According to r²SCAN, Sn6SiC5 in Cm has a density of 5.943 g/cm^3, a mean nearest-neighbor separation of 2.006 Å, a unit cell dimension a of 14.48 Å, a b-axis lattice constant of 3.264 Å, a lattice constant c of 10.48 Å and an angle between the a and c axes of the conventional cell of 115.4 deg.
According to r²SCAN, TiTaO4 in Cmmm has a density of 7.207 g/cm^3, a mean nearest-neighbor separation of 2.004 Å, a unit cell dimension a of 6.625 Å, a b-axis lattice constant of 6.743 Å, a lattice constant c of 3.021 Å and an average Ti-site bond length (6 nearest neighbors) of 2.014 Å.
Experiment gives MnF2 (P42/mnm) a density of 3.924 g/cm³ (rutile, 293 K, X-ray) and a = 4.873 Å (rutile). According to GGA-PBE, rutile-type manganese(II) fluoride has a density of 3.781 g/cm^3, a mean nearest-neighbor separation of 2.125 Å, a unit cell dimension a of 4.948 Å, a lattice constant c of 3.334 Å and an average Mn-site bond length (6 nearest neighbors) of 2.148 Å.
According to GGA-PBEsol, TlAuO in Cmme, no. 67 has a density of 10.40 g/cm^3, a mean nearest-neighbor separation of 2.162 Å, a unit cell dimension a of 6.706 Å, a b-axis lattice constant of 8.916 Å, a lattice constant c of 4.458 Å and an average Tl-site bond length (2 nearest neighbors) of 2.515 Å.
According to GGA-PBEsol, Ga2MnSi in Fm-3m (remark: not the ground state) has a density of 6.062 g/cm^3, a mean nearest-neighbor separation of 2.705 Å, a unit cell dimension a of 6.247 Å and an average Ga-site bond length (8 nearest neighbors) of 2.705 Å.
At the LDA level, GaIn3As4 in R3m, no. 160 shows a density of 5.667 g/cm^3, a mean nearest-neighbor separation of 2.542 Å, a unit cell dimension a of 4.196 Å, a lattice constant c of 41.16 Å and an average In-site bond length (4 nearest neighbors) of 2.594 Å.
According to GGA-PBEsol, Hf2GeTiO8 in Pmm2, no. 25 has a density of 8.059 g/cm^3, a mean nearest-neighbor separation of 1.957 Å, a unit cell dimension a of 3.391 Å, a b-axis lattice constant of 3.507 Å, a lattice constant c of 10.49 Å and an average Ge-site bond length (4 nearest neighbors) of 1.927 Å.
In experiments on unstrained ReO3 (cubic, Pm-3m), the density is 7.424 g/cm³ (293 K, X-ray density). According to GGA-PBEsol, cubic rhenium trioxide in Pm-3m, no. 221 (uniaxial [001] strain of +1%) has a density of 7.212 g/cm^3, a mean nearest-neighbor separation of 1.887 Å, a shortest Re–X distance (X in the first shell) of 1.882 Å, a distance from Re to its farthest first-shell neighbor of 1.903 Å and an avg. transverse strain ε_T of -0.080 %.